Relaxed structures from a DFT study of interstitial He at the Si core of the basal 30° Shockley partial in SiC (P63mc)

They can include metastable forms and reference structures, such as a clean host or a free molecule. Learned potentials proposed many of the starting structures, and made any amorphous part.

The defect in the dipole's cell (C448HeSi448), relaxed in r2SCAN:
897
Lattice="19.1785 -20.1684 -0.681 18.2296 20.1684 0.7312 0 0 12.3107" pbc="T T T"
Si 11.869 0.265 0.046
Si 20.812 -2.199 0.128
C 15.394 -0.33 0.086
C 17.271 -17.957 0.194
Si 20.835 -17.332 0.197
C 20.895 -5.354 0.24
Si 19.103 -4.729 0.228
C 19.048 -2.834 0.156
C 24.429 -2.799 0.181
Si 15.49 -2.219 0.192
Si 26.205 -2.134 0.189
C 15.553 -15.434 0.287
C 20.887 -15.442 0.25
Si 19.114 -14.809 0.261
C 19.141 -12.913 0.291
C 24.501 -12.927 0.314
Si 15.585 -12.288 0.326
Si 20.925 -12.29 0.292
C 15.592 -10.403 0.325
C 20.932 -10.398 0.303
Si 17.369 -9.772 0.302
Si 22.713 -9.763 0.323
C 17.362 -7.879 0.284
C 22.705 -7.862 0.317
Si 15.582 -7.26 0.299
Si 20.917 -7.245 0.283
C 15.562 -5.375 0.271
Si 13.781 -4.756 0.311
Si 24.472 -4.697 0.277
C 13.741 -2.863 0.276
Si 10.249 -2.318 0.337
C 13.806 -12.902 0.365
C 10.257 -10.39 0.427
C 26.288 -10.404 0.385
Si 12.037 -9.774 0.376
C 12.033 -7.892 0.356
Si 10.253 -7.285 0.417
Si 26.284 -7.212 0.393
C 10.249 -5.413 0.421
C 26.279 -5.3 0.359
Si 28.071 -9.768 0.452
C 28.066 -7.856 0.479
Si 8.479 -4.785 0.496
Si 29.894 -4.698 0.548
C 8.486 -2.906 0.536
C 31.672 -5.35 0.6
C 29.938 -2.799 0.611
Si 8.667 0.248 0.592
C 3.22 -2.845 0.667
Si 4.998 -2.222 0.651
Si 31.753 -2.19 0.696
C 5.074 -0.327 0.749
C 31.878 -0.295 0.843
Si 3.325 0.312 0.778
Si 35.422 0.321 0.841
Si 30.138 0.347 0.918
C 3.425 2.203 0.875
Si 7.05 2.787 0.939
C 8.848 2.115 0.989
C 30.201 2.245 1.027
Si 33.74 2.846 0.964
C 7.09 4.685 0.996
Si 5.303 5.338 0.965
Si 7.112 7.86 1.041
Si 28.479 2.975 1.137
Si 10.698 5.297 1.123
Si 32.018 5.376 1.071
C 10.69 7.211 1.125
C 28.49 4.83 1.161
Si 26.709 5.422 1.237
C 26.708 7.299 1.23
Si 12.473 7.853 1.207
Si 28.488 7.906 1.172
C 12.465 9.753 1.217
Si 24.926 10.4 1.227
C 24.928 12.281 1.223
C 24.991 2.257 1.303
C 12.497 4.684 1.259
C 23.18 4.755 1.318
Si 16.077 5.35 1.327
Si 21.403 5.374 1.34
C 16.052 7.246 1.284
C 21.383 7.265 1.308
Si 17.828 7.876 1.304
Si 23.153 7.897 1.283
C 17.818 9.765 1.293
C 23.149 9.777 1.265
Si 14.249 10.389 1.262
Si 19.597 10.399 1.292
C 14.253 12.291 1.283
C 19.603 12.292 1.3
Si 12.472 12.923 1.25
Si 17.828 12.915 1.309
Si 23.158 12.909 1.27
C 17.853 14.805 1.341
C 23.174 14.792 1.301
Si 16.081 15.438 1.341
Si 21.41 15.431 1.338
Si 25.045 0.356 1.407
C 14.341 2.19 1.422
C 19.705 2.216 1.425
Si 12.524 2.786 1.354
Si 17.917 2.837 1.425
Si 23.219 2.868 1.364
C 17.865 4.726 1.357
C 16.133 17.334 1.404
Si 17.923 17.964 1.419
C 23.322 -0.298 1.508
Si 19.804 0.321 1.53
C 18.004 19.859 1.497
C 18.057 -0.322 1.573
Si 14.452 0.298 1.599
C 19.931 -17.959 1.722
Si 18.167 -17.328 1.741
C 16.392 -2.846 1.731
C 21.722 -2.824 1.69
Si 18.148 -2.21 1.684
Si 23.489 -2.181 1.679
C 12.662 -0.351 1.694
C 18.216 -15.439 1.795
Si 16.447 -14.805 1.825
Si 21.792 -14.815 1.798
C 21.819 -12.916 1.829
Si 18.252 -12.29 1.835
C 18.26 -10.402 1.84
Si 20.038 -9.768 1.838
C 14.694 -7.88 1.847
C 20.03 -7.872 1.824
Si 18.247 -7.253 1.816
C 18.225 -5.365 1.78
C 23.579 -5.337 1.817
Si 16.441 -4.739 1.792
Si 21.779 -4.719 1.773
C 27.203 -2.724 1.811
Si 12.828 -2.234 1.807
C 16.471 -12.912 1.855
Si 12.924 -12.275 1.914
Si 23.606 -12.294 1.851
C 12.928 -10.397 1.906
C 23.609 -10.397 1.869
Si 14.702 -9.771 1.867
Si 25.393 -9.761 1.914
C 25.386 -7.849 1.92
Si 12.913 -7.266 1.883
Si 23.596 -7.232 1.86
C 12.894 -5.379 1.867
Si 11.113 -4.758 1.944
Si 27.19 -4.657 1.905
Si 9.364 -9.774 1.974
C 9.362 -7.898 1.962
Si 7.589 -7.276 2.022
Si 28.965 -7.224 2.037
C 7.598 -5.401 2.045
C 11.067 -2.832 1.951
C 28.975 -5.317 2.055
Si 5.838 -4.75 2.105
Si 7.665 -2.259 2.117
Si 29.047 -2.154 2.15
Si 32.581 -4.722 2.163
C 5.876 -2.856 2.164
C 32.632 -2.824 2.233
Si 2.348 -2.209 2.217
C 7.826 -0.367 2.195
Si 34.432 -2.201 2.27
C 2.42 -0.313 2.295
Si 0.668 0.319 2.318
Si 6.025 0.287 2.278
Si 27.612 0.564 2.294
C 34.521 -0.305 2.368
Si 32.763 0.33 2.406
C 6.125 2.175 2.445
Si 4.344 2.82 2.43
C 29.257 -0.28 2.459
C 32.845 2.22 2.498
C 4.394 4.713 2.488
Si 9.781 2.727 2.62
Si 31.092 2.862 2.568
C 9.791 4.646 2.626
C 31.125 4.751 2.615
Si 8.001 5.309 2.56
C 8.008 7.221 2.585
C 27.614 2.371 2.698
Si 29.37 5.419 2.693
C 29.377 7.296 2.703
Si 9.793 7.849 2.653
C 9.787 9.755 2.681
Si 11.569 10.392 2.747
Si 25.847 2.92 2.816
C 25.826 4.793 2.794
Si 13.395 5.329 2.799
Si 24.053 5.398 2.841
C 13.375 7.231 2.761
C 18.721 7.255 2.85
C 24.043 7.283 2.819
Si 15.154 7.866 2.811
Si 20.493 7.885 2.845
Si 25.817 7.904 2.776
C 15.144 9.759 2.807
C 20.486 9.77 2.829
C 25.815 9.778 2.758
Si 16.925 10.394 2.829
Si 22.262 10.402 2.809
C 11.569 12.3 2.774
C 16.932 12.291 2.843
C 22.268 12.291 2.811
Si 15.153 12.915 2.832
Si 20.495 12.915 2.839
C 26.007 -0.243 2.925
C 11.607 2.135 2.896
C 22.356 2.23 2.925
Si 15.239 2.824 2.949
Si 20.576 2.848 2.949
C 15.191 4.713 2.867
C 20.527 4.736 2.891
Si 18.745 5.361 2.889
C 15.178 14.808 2.864
C 20.517 14.801 2.871
Si 18.749 15.436 2.889
C 18.796 17.33 2.948
Si 22.443 0.335 3.038
C 17.038 2.206 2.974
C 15.403 -0.334 3.131
C 20.697 -0.312 3.089
Si 17.149 0.31 3.087
C 19.048 -2.834 3.238
Si 20.812 -2.199 3.211
C 17.27 -17.956 3.271
Si 20.836 -17.333 3.272
C 20.888 -15.442 3.327
Si 19.114 -14.809 3.338
C 15.563 -5.376 3.346
C 20.895 -5.354 3.32
Si 19.103 -4.729 3.307
C 13.742 -2.867 3.332
C 24.429 -2.796 3.252
Si 15.491 -2.222 3.258
Si 26.202 -2.135 3.256
Si 11.791 0.255 3.295
C 15.553 -15.434 3.364
C 13.807 -12.903 3.442
C 19.141 -12.914 3.369
C 24.499 -12.924 3.392
Si 15.585 -12.288 3.401
Si 20.925 -12.29 3.369
C 15.592 -10.403 3.4
C 20.932 -10.399 3.38
Si 17.369 -9.772 3.379
Si 22.713 -9.764 3.401
C 12.033 -7.892 3.433
C 17.362 -7.879 3.36
C 22.705 -7.863 3.395
Si 15.583 -7.261 3.376
Si 20.917 -7.245 3.362
C 26.279 -5.303 3.435
Si 13.783 -4.758 3.384
Si 24.473 -4.697 3.354
C 10.256 -10.389 3.505
C 26.288 -10.404 3.463
Si 12.036 -9.774 3.452
Si 28.071 -9.769 3.529
Si 10.253 -7.286 3.486
Si 26.284 -7.214 3.469
C 10.248 -5.416 3.492
C 28.066 -7.856 3.556
Si 8.476 -4.79 3.585
Si 29.892 -4.699 3.631
C 8.474 -2.917 3.646
Si 10.229 -2.316 3.598
C 31.672 -5.35 3.678
C 3.22 -2.844 3.738
C 29.935 -2.799 3.703
Si 5 -2.221 3.72
Si 31.75 -2.186 3.78
C 5.083 -0.327 3.792
Si 3.329 0.312 3.835
Si 8.594 0.263 3.841
C 31.861 -0.293 3.937
Si 35.424 0.321 3.918
C 3.428 2.202 3.949
Si 30.105 0.355 4.022
Si 7.036 2.803 4.023
Si 33.74 2.846 4.041
Si 5.3 5.343 4.043
C 8.812 2.139 4.086
C 30.205 2.243 4.113
C 7.082 4.695 4.076
Si 32.018 5.375 4.148
Si 7.111 7.86 4.119
He 27.694 -0.683 4.175
C 10.218 -0.507 4.16
Si 28.474 2.924 4.226
C 28.485 4.801 4.243
Si 10.7 5.297 4.197
C 10.691 7.211 4.201
Si 28.487 7.907 4.25
C 12.503 4.688 4.33
Si 26.712 5.414 4.315
C 26.709 7.294 4.308
Si 12.473 7.852 4.284
C 12.465 9.753 4.294
C 23.15 9.777 4.343
Si 14.249 10.389 4.34
Si 24.926 10.4 4.304
C 24.929 12.282 4.299
Si 12.472 12.923 4.328
Si 23.159 12.909 4.345
C 25.001 2.262 4.383
Si 12.537 2.796 4.425
Si 23.225 2.865 4.442
C 17.864 4.725 4.435
C 23.182 4.754 4.396
Si 16.076 5.348 4.405
Si 21.405 5.373 4.418
C 16.052 7.245 4.362
C 21.384 7.265 4.386
Si 17.828 7.876 4.382
Si 23.154 7.897 4.36
C 17.818 9.765 4.37
Si 19.597 10.399 4.37
C 14.253 12.291 4.361
C 19.603 12.292 4.378
Si 17.828 12.915 4.387
C 17.853 14.804 4.419
C 23.174 14.792 4.374
Si 16.082 15.438 4.419
Si 21.41 15.431 4.413
Si 25.115 0.37 4.473
C 14.357 2.191 4.494
C 19.704 2.215 4.504
Si 17.915 2.835 4.504
C 16.134 17.333 4.48
Si 17.923 17.964 4.497
C 23.364 -0.29 4.579
Si 19.796 0.32 4.611
C 18.004 19.859 4.576
C 18.04 -0.32 4.654
Si 14.536 0.297 4.662
C 19.934 -17.96 4.799
Si 18.168 -17.33 4.818
C 16.382 -2.842 4.81
C 21.731 -2.82 4.768
Si 18.142 -2.209 4.763
Si 23.502 -2.175 4.759
C 12.847 -0.366 4.75
C 18.216 -15.44 4.872
Si 16.446 -14.805 4.903
Si 21.789 -14.811 4.876
C 16.471 -12.912 4.933
C 21.817 -12.914 4.907
Si 18.252 -12.29 4.913
Si 23.606 -12.294 4.929
C 18.259 -10.401 4.918
C 23.609 -10.397 4.948
Si 14.707 -9.777 4.945
Si 20.038 -9.768 4.916
C 14.705 -7.893 4.924
C 20.029 -7.872 4.902
Si 18.245 -7.252 4.894
Si 23.597 -7.232 4.937
C 12.927 -5.418 4.944
C 18.221 -5.364 4.858
C 23.581 -5.337 4.894
Si 16.436 -4.737 4.871
Si 21.782 -4.717 4.851
C 27.193 -2.759 4.901
Si 12.873 -2.261 4.881
Si 12.924 -12.274 4.991
C 12.928 -10.396 4.984
Si 25.393 -9.761 4.992
C 9.365 -7.89 5.04
C 25.387 -7.849 4.999
Si 12.93 -7.286 4.961
Si 11.154 -4.837 5.018
Si 27.185 -4.667 4.988
C 11.167 -3.008 5.02
Si 9.366 -9.77 5.053
Si 7.588 -7.278 5.101
Si 28.966 -7.228 5.115
C 7.59 -5.405 5.125
C 28.974 -5.325 5.135
Si 5.828 -4.756 5.184
Si 32.584 -4.724 5.24
C 5.843 -2.87 5.243
Si 7.602 -2.251 5.199
C 32.639 -2.828 5.309
Si 2.355 -2.209 5.295
Si 29.043 -2.165 5.257
Si 34.436 -2.201 5.346
C 7.614 -0.358 5.296
C 2.439 -0.313 5.371
C 34.53 -0.306 5.443
Si 0.676 0.318 5.395
Si 5.929 0.303 5.369
Si 32.777 0.331 5.477
C 6.101 2.189 5.525
Si 4.333 2.832 5.511
C 29.212 -0.257 5.576
C 32.85 2.221 5.576
Si 31.098 2.865 5.645
C 4.388 4.721 5.566
Si 8.003 5.31 5.637
Si 9.8 2.74 5.687
C 9.797 4.653 5.702
C 31.127 4.753 5.692
C 8.008 7.222 5.663
Si 9.793 7.848 5.731
C 27.598 2.371 5.781
Si 29.372 5.42 5.762
C 13.374 7.228 5.839
C 29.377 7.297 5.776
C 9.787 9.754 5.758
C 25.816 9.779 5.835
Si 11.57 10.391 5.824
C 10.244 -0.515 5.899
Si 25.841 2.926 5.895
C 15.189 4.713 5.948
C 25.823 4.796 5.874
Si 13.393 5.325 5.88
Si 24.052 5.399 5.92
C 18.722 7.255 5.927
C 24.042 7.284 5.897
Si 15.154 7.865 5.889
Si 20.494 7.884 5.923
Si 25.818 7.904 5.852
C 15.144 9.758 5.885
C 20.486 9.77 5.907
Si 16.925 10.393 5.907
Si 22.263 10.403 5.887
C 11.57 12.298 5.852
C 16.932 12.29 5.921
C 22.269 12.292 5.889
Si 15.153 12.914 5.91
Si 20.496 12.915 5.917
C 15.18 14.806 5.942
C 20.518 14.802 5.948
C 25.971 -0.283 6.027
C 11.638 2.154 5.955
C 22.361 2.229 6.002
Si 15.235 2.823 6.03
Si 20.579 2.847 6.026
C 20.529 4.735 5.968
Si 18.746 5.36 5.966
Si 18.751 15.436 5.967
C 18.799 17.331 6.025
Si 22.459 0.335 6.107
C 17.035 2.206 6.055
C 15.395 -0.33 6.241
C 20.708 -0.311 6.162
Si 11.868 0.265 6.202
Si 17.145 0.311 6.185
Si 27.615 0.561 6.18
C 17.271 -17.957 6.349
C 19.051 -2.833 6.313
C 24.432 -2.8 6.336
Si 15.491 -2.219 6.348
Si 20.816 -2.199 6.286
Si 26.213 -2.143 6.346
Si 20.835 -17.332 6.352
C 15.553 -15.434 6.442
C 20.887 -15.442 6.405
Si 19.113 -14.809 6.416
C 19.141 -12.913 6.447
Si 20.925 -12.29 6.447
C 17.362 -7.879 6.44
Si 20.918 -7.244 6.439
C 15.562 -5.375 6.427
C 20.896 -5.353 6.397
Si 19.104 -4.729 6.384
Si 24.473 -4.698 6.433
C 13.742 -2.862 6.431
C 13.806 -12.902 6.52
C 24.501 -12.927 6.47
Si 15.585 -12.288 6.481
C 15.592 -10.403 6.481
C 20.932 -10.398 6.458
C 26.288 -10.404 6.54
Si 12.037 -9.774 6.531
Si 17.369 -9.772 6.458
Si 22.713 -9.763 6.479
C 12.033 -7.892 6.512
C 22.705 -7.862 6.473
Si 15.582 -7.26 6.454
C 26.279 -5.307 6.518
Si 13.781 -4.756 6.467
Si 10.249 -2.318 6.492
C 10.257 -10.39 6.582
Si 28.071 -9.769 6.607
C 28.066 -7.858 6.635
Si 10.253 -7.285 6.572
Si 26.283 -7.215 6.55
C 10.249 -5.413 6.577
Si 8.479 -4.785 6.651
Si 29.899 -4.707 6.707
C 8.486 -2.906 6.691
Si 8.667 0.248 6.747
C 31.677 -5.354 6.756
C 3.22 -2.845 6.822
C 29.954 -2.812 6.78
Si 4.998 -2.222 6.806
Si 31.764 -2.192 6.856
C 5.073 -0.327 6.904
Si 3.325 0.312 6.933
C 31.9 -0.298 7.008
Si 35.424 0.321 6.996
C 3.425 2.203 7.03
Si 30.169 0.347 7.093
C 8.848 2.115 7.145
Si 7.05 2.787 7.094
Si 33.741 2.846 7.12
Si 5.303 5.338 7.12
C 30.21 2.246 7.19
C 7.09 4.685 7.152
Si 32.018 5.376 7.226
Si 7.112 7.86 7.196
Si 28.486 2.974 7.301
C 28.493 4.829 7.318
Si 10.698 5.297 7.278
C 10.69 7.211 7.28
Si 28.488 7.905 7.327
C 12.497 4.684 7.414
Si 26.711 5.42 7.393
C 16.052 7.246 7.439
C 26.709 7.298 7.385
Si 12.473 7.852 7.362
Si 23.154 7.896 7.438
C 12.465 9.753 7.372
C 17.818 9.765 7.448
C 23.149 9.776 7.42
Si 14.249 10.389 7.418
Si 19.597 10.399 7.447
Si 24.926 10.399 7.382
C 14.254 12.289 7.439
C 24.928 12.281 7.378
Si 12.474 12.92 7.406
Si 23.158 12.909 7.425
C 25.001 2.251 7.464
Si 12.524 2.786 7.509
Si 23.225 2.864 7.522
C 17.865 4.726 7.512
C 23.183 4.752 7.474
Si 16.077 5.349 7.482
Si 21.405 5.372 7.496
C 21.384 7.264 7.464
Si 17.828 7.876 7.459
C 19.604 12.292 7.455
Si 17.828 12.915 7.464
C 17.853 14.804 7.496
C 23.174 14.792 7.456
Si 16.082 15.438 7.496
Si 21.41 15.431 7.493
Si 25.082 0.35 7.576
C 14.34 2.19 7.577
C 19.706 2.216 7.58
Si 17.918 2.837 7.58
C 16.134 17.334 7.559
Si 17.923 17.964 7.574
C 18.058 -0.321 7.728
C 23.347 -0.297 7.672
Si 19.806 0.321 7.686
C 18.005 19.859 7.652
C 21.73 -2.822 7.848
Si 18.149 -2.21 7.84
Si 23.501 -2.181 7.84
C 12.662 -0.351 7.849
Si 14.451 0.298 7.755
C 19.932 -17.959 7.877
Si 18.168 -17.329 7.897
C 18.216 -15.439 7.95
C 18.225 -5.364 7.935
Si 16.441 -4.739 7.947
Si 21.781 -4.718 7.93
C 16.393 -2.846 7.887
Si 16.447 -14.805 7.981
Si 21.792 -14.815 7.953
C 16.471 -12.912 8.01
C 21.819 -12.916 7.984
Si 18.252 -12.29 7.99
Si 23.606 -12.294 8.006
C 18.26 -10.401 7.995
C 23.609 -10.397 8.025
Si 14.703 -9.771 8.022
Si 20.038 -9.768 7.994
C 14.694 -7.88 8.002
C 20.03 -7.872 7.98
Si 12.913 -7.266 8.038
Si 18.247 -7.253 7.971
Si 23.597 -7.231 8.017
C 12.894 -5.379 8.022
C 23.581 -5.335 7.974
C 27.211 -2.723 7.971
Si 12.828 -2.234 7.963
Si 12.925 -12.273 8.069
C 12.928 -10.396 8.062
Si 9.364 -9.774 8.13
Si 25.393 -9.761 8.07
C 9.362 -7.898 8.117
C 25.387 -7.851 8.077
Si 11.113 -4.758 8.099
Si 27.192 -4.657 8.06
C 11.067 -2.832 8.106
Si 7.589 -7.276 8.177
Si 28.965 -7.227 8.192
C 7.598 -5.4 8.2
C 28.976 -5.322 8.212
Si 5.838 -4.75 8.261
Si 32.584 -4.724 8.32
C 5.876 -2.856 8.319
Si 7.665 -2.259 8.273
Si 29.056 -2.159 8.31
C 32.638 -2.827 8.392
Si 2.348 -2.209 8.372
Si 34.436 -2.201 8.427
C 7.826 -0.367 8.351
C 2.42 -0.314 8.45
Si 6.025 0.287 8.433
C 34.53 -0.306 8.528
Si 0.668 0.319 8.473
Si 27.641 0.553 8.519
C 29.28 -0.293 8.627
Si 32.774 0.33 8.567
C 6.125 2.175 8.6
Si 4.344 2.82 8.586
C 4.394 4.713 8.643
C 32.85 2.22 8.656
Si 31.098 2.865 8.728
Si 8.001 5.309 8.715
C 8.008 7.221 8.741
Si 9.781 2.727 8.775
C 9.791 4.646 8.781
C 31.128 4.754 8.772
Si 29.372 5.422 8.849
Si 9.793 7.849 8.809
C 9.787 9.754 8.836
C 27.622 2.374 8.863
C 13.375 7.23 8.916
C 29.378 7.298 8.858
Si 25.818 7.904 8.931
C 25.815 9.778 8.913
Si 11.57 10.391 8.902
C 11.57 12.299 8.93
Si 25.852 2.919 8.975
C 15.191 4.713 9.022
C 20.527 4.736 9.046
C 25.828 4.792 8.95
Si 13.395 5.329 8.955
Si 18.745 5.361 9.044
Si 24.054 5.397 8.997
C 18.721 7.255 9.005
C 24.043 7.282 8.975
Si 15.154 7.865 8.966
Si 20.494 7.884 9
C 15.144 9.758 8.963
C 20.486 9.77 8.985
Si 16.926 10.394 8.985
Si 22.262 10.402 8.964
C 16.932 12.29 8.998
C 22.268 12.291 8.966
Si 15.154 12.914 8.987
Si 20.495 12.915 8.995
C 15.18 14.806 9.02
C 20.517 14.801 9.026
Si 18.749 15.436 9.045
C 26.053 -0.248 9.135
C 11.607 2.136 9.051
C 17.037 2.206 9.128
C 22.356 2.23 9.079
Si 15.239 2.824 9.104
Si 20.576 2.848 9.104
C 18.796 17.33 9.103
C 20.699 -0.311 9.242
Si 17.148 0.31 9.241
Si 22.446 0.335 9.192
C 15.403 -0.334 9.285
C 17.272 -17.956 9.427
Si 20.837 -17.333 9.428
C 19.049 -2.834 9.393
C 24.448 -2.787 9.413
Si 15.491 -2.222 9.413
Si 20.814 -2.198 9.365
Si 26.237 -2.118 9.432
C 15.554 -15.433 9.52
C 20.888 -15.442 9.483
Si 19.114 -14.809 9.493
C 19.141 -12.913 9.524
C 24.499 -12.924 9.547
Si 20.925 -12.29 9.524
C 20.932 -10.398 9.535
Si 17.369 -9.772 9.534
C 17.362 -7.879 9.516
Si 15.583 -7.261 9.531
Si 20.917 -7.244 9.517
C 15.563 -5.376 9.501
C 20.895 -5.354 9.475
Si 13.783 -4.758 9.539
Si 19.104 -4.729 9.463
Si 24.479 -4.69 9.51
C 13.742 -2.867 9.487
Si 11.792 0.255 9.45
C 13.807 -12.902 9.598
Si 15.586 -12.287 9.557
C 15.593 -10.403 9.555
C 26.288 -10.404 9.618
Si 12.037 -9.773 9.607
Si 22.713 -9.764 9.557
C 12.033 -7.892 9.589
C 22.705 -7.863 9.551
Si 10.253 -7.286 9.641
Si 26.285 -7.212 9.625
C 10.248 -5.416 9.647
C 26.282 -5.3 9.591
C 10.257 -10.388 9.66
Si 28.071 -9.769 9.685
C 28.066 -7.857 9.712
Si 8.476 -4.79 9.74
C 31.673 -5.352 9.834
Si 29.895 -4.702 9.786
C 8.474 -2.917 9.802
Si 10.229 -2.317 9.753
C 3.22 -2.844 9.894
C 29.939 -2.805 9.857
Si 5 -2.221 9.875
Si 31.751 -2.187 9.936
C 5.083 -0.327 9.948
Si 3.329 0.312 9.991
Si 8.593 0.263 9.997
C 31.866 -0.293 10.095
Si 35.427 0.321 10.076
C 3.428 2.202 10.104
Si 30.108 0.353 10.17
C 8.812 2.139 10.241
Si 7.036 2.803 10.179
Si 33.742 2.847 10.198
C 7.082 4.695 10.231
Si 5.3 5.343 10.199
C 10.218 -0.507 10.315
C 30.207 2.243 10.269
Si 32.02 5.377 10.304
Si 7.111 7.86 10.274
Si 28.478 2.935 10.383
C 28.488 4.809 10.399
Si 10.7 5.297 10.352
C 10.691 7.211 10.356
Si 12.473 7.852 10.439
Si 28.487 7.908 10.405
C 24.996 2.262 10.537
C 12.503 4.688 10.485
Si 26.713 5.417 10.471
C 16.052 7.245 10.517
C 21.384 7.265 10.541
C 26.71 7.296 10.463
Si 17.827 7.876 10.537
Si 23.154 7.897 10.515
C 12.465 9.753 10.45
C 17.818 9.765 10.526
C 23.15 9.777 10.498
Si 14.249 10.389 10.495
Si 19.597 10.399 10.525
Si 24.926 10.4 10.459
C 14.253 12.29 10.516
C 19.604 12.292 10.533
C 24.929 12.282 10.455
Si 12.473 12.922 10.483
Si 17.828 12.914 10.542
Si 23.159 12.909 10.5
C 23.174 14.792 10.529
Si 25.107 0.37 10.638
C 14.357 2.191 10.649
Si 12.537 2.796 10.58
Si 23.222 2.866 10.596
C 17.864 4.725 10.591
C 23.181 4.754 10.551
Si 16.076 5.348 10.56
Si 21.404 5.374 10.573
C 17.854 14.804 10.574
Si 16.082 15.437 10.575
Si 21.41 15.431 10.568
C 16.135 17.333 10.638
C 23.358 -0.288 10.733
C 19.702 2.215 10.658
Si 17.914 2.835 10.658
Si 17.924 17.964 10.653
C 18.006 19.859 10.733
C 18.038 -0.32 10.807
Si 14.536 0.297 10.817
Si 19.793 0.32 10.763
C 21.732 -2.82 10.922
Si 18.141 -2.209 10.917
Si 23.503 -2.173 10.911
C 12.847 -0.367 10.906
C 19.935 -17.96 10.955
Si 18.169 -17.329 10.975
C 18.216 -15.439 11.028
Si 21.789 -14.811 11.032
Si 18.245 -7.253 11.049
C 18.221 -5.364 11.013
C 23.582 -5.335 11.048
Si 16.435 -4.737 11.026
Si 21.783 -4.716 11.006
C 16.381 -2.843 10.965
C 27.198 -2.731 11.05
Si 12.873 -2.261 11.036
Si 16.447 -14.805 11.059
C 16.471 -12.911 11.089
C 21.817 -12.914 11.062
Si 12.925 -12.273 11.146
Si 18.252 -12.289 11.068
Si 23.606 -12.294 11.085
C 12.929 -10.395 11.139
C 18.259 -10.401 11.073
C 23.61 -10.397 11.103
Si 14.707 -9.776 11.1
Si 20.038 -9.768 11.071
Si 25.393 -9.76 11.147
C 14.705 -7.893 11.08
C 20.029 -7.872 11.057
Si 12.93 -7.286 11.116
Si 23.597 -7.231 11.092
C 12.927 -5.418 11.1
Si 27.188 -4.658 11.138
Si 9.366 -9.77 11.208
C 9.365 -7.89 11.196
C 25.387 -7.848 11.154
Si 11.154 -4.838 11.173
C 11.167 -3.008 11.175
Si 7.588 -7.278 11.256
Si 28.965 -7.226 11.27
C 7.59 -5.405 11.281
C 28.973 -5.322 11.289
Si 5.828 -4.756 11.339
Si 32.583 -4.724 11.396
C 5.843 -2.87 11.399
Si 7.602 -2.251 11.354
Si 29.023 -2.147 11.383
C 32.638 -2.828 11.465
Si 2.355 -2.209 11.45
Si 34.435 -2.201 11.503
C 7.614 -0.358 11.451
C 2.439 -0.313 11.527
Si 5.929 0.303 11.524
C 34.529 -0.306 11.6
Si 0.677 0.318 11.551
Si 32.775 0.331 11.633
C 29.165 -0.262 11.675
C 6.101 2.189 11.681
C 32.85 2.222 11.732
Si 4.333 2.832 11.666
C 4.388 4.721 11.722
Si 9.8 2.74 11.842
Si 31.098 2.866 11.799
C 31.128 4.754 11.848
Si 8.003 5.31 11.792
C 8.008 7.222 11.819
C 27.59 2.381 11.926
C 9.797 4.653 11.858
Si 29.373 5.424 11.918
C 29.378 7.299 11.932
Si 9.793 7.848 11.886
C 9.787 9.754 11.914
Si 25.834 2.932 12.047
C 25.821 4.801 12.028
Si 13.393 5.325 12.036
C 13.374 7.229 11.995
Si 15.154 7.865 12.044
Si 25.818 7.905 12.008
C 15.144 9.758 12.04
C 25.816 9.78 11.99
Si 11.569 10.392 11.98
Si 22.262 10.403 12.042
C 11.569 12.299 12.007
C 22.269 12.292 12.044
C 10.244 -0.515 12.055
C 11.638 2.154 12.111
C 15.189 4.713 12.103
C 20.527 4.736 12.123
Si 18.745 5.361 12.121
Si 24.05 5.402 12.075
C 18.721 7.255 12.082
C 24.041 7.286 12.052
Si 20.494 7.885 12.078
C 20.486 9.771 12.062
Si 16.925 10.394 12.062
C 16.932 12.29 12.076
Si 15.153 12.914 12.065
Si 20.496 12.915 12.072
C 15.179 14.806 12.098
C 20.519 14.802 12.104
Si 18.751 15.436 12.123
C 25.942 -0.282 12.181
C 17.035 2.206 12.211
C 22.356 2.231 12.156
Si 15.235 2.823 12.185
Si 20.576 2.848 12.181
C 18.799 17.331 12.181
C 20.698 -0.312 12.313
Si 17.144 0.311 12.339
Si 22.445 0.335 12.257
Si 27.586 0.56 12.271
